PBEsol ΔSCF on r2SCAN+rVV10 geometries run on bare MgO (100) substrate, Si atom (bonded to 2 H and 2 N, and to O of the surface) of intact adsorbed SiH2(NHtBu)2, surface coverage 0.71 nm⁻² (remark: not checked against measurements) finished: core-level Si 2p3/2 binding-energy shift (relative to Si bonded to 2 H and 2 N in gaseous SiH2(NHtBu)2) = -0.80 eV